## anatase hafnia [I4₁/amd]
GGA-PBE results
energy difference ΔE with respect to the fluorite structure: -87.22 meV atom⁻¹